{"compound": "(10-11) AlGa8Ni6 surface", "space_group": "No. 148", "system": "film 11.1 angstroms in thickness", "method": "HSE06", "electronic density of states near the Fermi level (within about 0.2 eV) [states/eV per atom]": 0.320}
{"compound": "(10-10) BiInO2 surface", "space_group": "No. 194", "system": "film 11.6 angstroms in thickness", "method": "r²SCAN", "remark": "doubtful", "electronic density of states near the Fermi level (within about 0.2 eV) [states/eV per atom]": 0.108}
{"compound": "IrSbTe", "space_group": "P213", "method": "HSE06", "directional harmonic mean hole mass ⟨1/mh*⟩⁻¹ [m₀]": 0.257}
{"compound": "Mg4Pd2Sn5", "space_group": "P2/m", "system": "neutral Mg interstitial, 33-atom cell, from the pure elements", "method": "HSE06", "remark": "doubtful: it includes the strain energy of another functional's geometry", "formation energy E_f [eV]": 0.81}
{"compound": "CCrGaNb", "space_group": "No. 186", "method": "HSE06", "remark": "doubtful: it includes the strain energy of another functional's geometry", "ΔEf [eV/atom]": -0.09}
{"compound": "Ba5GaZn4", "space_group": "No. 123", "method": "MACE-MPA-0 (machine-learned potential)", "ΔEf [eV/atom]": -0.20}
{"compound": "AuGa2InLa", "system": "(100) slab, thickness ≈ 9 Å, indexed as {100} in the underlying tetragonal cell", "method": "PBEsol", "work function φ [eV]": 4.03}
{"compound": "(11-20) Al2LaMgPt2 surface", "space_group": "No. 164", "system": "film 8.8 angstroms in thickness", "method": "r²SCAN", "work function φ [eV]": 4.01}
{"compound": "L21 AlNbRu2", "system": "Bi dopant on a Nb site, x_Bi = 25%", "method": "HSE06", "electronic density of states near the Fermi level (within about 0.4 eV) [states/eV per atom]": 0.045}
{"compound": "cubic GeMg2", "method": "r²SCAN", "cell volume per atom [Å3/atom]": 21.5}
{"compound": "(001) Al3Mo5 surface", "space_group": "No. 140", "system": "film 8.8 angstroms in thickness", "method": "r²SCAN", "average nearest-neighbour interatomic distance [Å]": 2.553, "extent of the slab's atomic coordinates along the surface normal [Å]": 7.298, "smallest interatomic separation [Å]": 2.470}
{"compound": "(11-20) ordered Hf1.5Zr0.5BiP surface", "space_group": "No. 156", "system": "film 7.6 angstroms in thickness", "method": "HSEsol", "remark": "doubtful: it includes the strain energy of another functional's geometry", "surface energy per unit area [J m⁻²]": 1.67}
{"compound": "L12 PdCu3", "space_group": "Pm-3m", "system": "Mo substituting for Pd, 1 in 8", "method": "r²SCAN", "electronic density of states near the Fermi level (within about 0.4 eV) [states/eV per atom]": 0.471}
{"compound": "Fr5BrClI3", "space_group": "Cm", "method": "HSE06", "alloy formation enthalpy from the C2/m parent compounds Fr5Br2I3 and Fr5Cl2I3 [meV/atom]": 0.357}
{"compound": "Al5As2Ga2Sb5", "space_group": "No. 160", "system": "neutral As antisite on the Ga site (next to 4 Sb), 42-atom supercell, elemental reference states", "method": "r²SCAN", "formation energy E_f [eV]": 1.76}
{"compound": "Ni2PdTi2", "space_group": "No. 127", "method": "r2SCAN+rVV10", "electronic density of states near the Fermi level (within about 0.2 eV) [states/eV per atom]": 0.528}
{"compound": "Hf2SSe3", "space_group": "P21/m", "method": "MACE-MPA-0+D3(BJ) (machine-learned potential)", "bulk elastic modulus [GPa]": 35}
{"compound": "CuHfZr2", "space_group": "No. 123", "method": "WC+SOC", "electronic density of states near the Fermi level (within about 0.2 eV) [states/eV per atom]": 0.816, "Fermi-surface average of vF [10⁵ m/s]": 2.688}
{"compound": "Al2Mg6Sr", "space_group": "No. 123", "method": "optB88-vdW", "electronic density of states near the Fermi level (within about 0.4 eV) [states/eV per atom]": 0.454}
{"compound": "Mo3Ti", "system": "(010) slab, ~9 Å thick ({110} of the parent cubic lattice), outermost Ti replaced by Ta", "method": "PBEsol", "electronic density of states near the Fermi level (within about 0.2 eV) [states/eV per atom]": 0.794}
{"compound": "(101) ordered Hf0.8Zr0.2Co surface", "space_group": "No. 123", "system": "film 9.2 angstroms in thickness", "method": "HSE06", "calculated electronic band gap [eV]": 0.00}
{"compound": "(100) Ni6Se2Sn surface", "space_group": "No. 107", "system": "film 3.6 angstroms in thickness", "method": "SOGGA", "electronic density of states near the Fermi level (within about 0.2 eV) [states/eV per atom]": 1.213}
{"compound": "Ru6V5Zn", "space_group": "No. 65", "method": "PET-MAD-S 1.6 (machine-learned potential)", "Hill shear modulus [GPa]": 86.98, "Hill-averaged Young's modulus [GPa]": 227.8, "VRH Poisson's ratio": 0.309, "polycrystalline longitudinal sound velocity [km/s]": 5.741, "transverse elastic wave velocity in the polycrystal [km/s]": 3.015, "Debye temperature ΘD from the average sound velocity [K]": 422.7}
{"compound": "Cu3PS4", "space_group": "No. 31", "method": "HSEsol", "calculated largest energy gap near the Fermi level [eV]": 2.216, "calculated occupied-unoccupied gap [eV]": 2.216}
{"compound": "AlCa2Sc2Se6", "space_group": "No. 12", "method": "AM05", "calculated electronic band gap [eV]": 0.00}
{"compound": "(010) ordered Ga0.2Al0.8As0.4Sb0.6 surface", "space_group": "No. 8", "system": "film 4.2 angstroms in thickness", "method": "HSE06", "ionisation energy [eV]": 5.72}
{"compound": "B2C2HfSr", "space_group": "No. 164", "method": "PET-MAD-S 1.6 (machine-learned potential)", "remark": "without LO-TO splitting", "highest optical phonon frequency at Γ [cm^-1]": 869}
{"compound": "TaSnSe4", "space_group": "C2/m", "method": "r2SCAN+D3(BJ)", "electronic density of states near the Fermi level (within about 0.2 eV) [states/eV per atom]": 0.384}
{"compound": "ordered Mg0.2Cd0.8S0.4Se0.6", "space_group": "No. 8", "system": "In dopant on a Cd site (site 2 of 4), 1-in-12 replacement", "method": "HSE06", "calculated largest energy gap near the Fermi level [eV]": 1.218, "calculated occupied-unoccupied gap [eV]": 0.000}
{"compound": "(11-20) ordered Cd0.25Zn0.75Se0.5Te0.5 surface", "space_group": "No. 160", "system": "film 8.4 angstroms in thickness", "method": "r²SCAN", "ionisation energy [eV]": 5.71}
{"compound": "(10-10) AgCs2I6La surface", "space_group": "No. 164", "system": "film 7.2 angstroms in thickness", "method": "PBEsol+D3", "ionisation energy [eV]": 4.85}
{"compound": "YPt2Ge", "space_group": "Pnma", "system": "(001) surface, 8.3 Å film", "method": "r²SCAN", "work function φ [eV]": 3.72}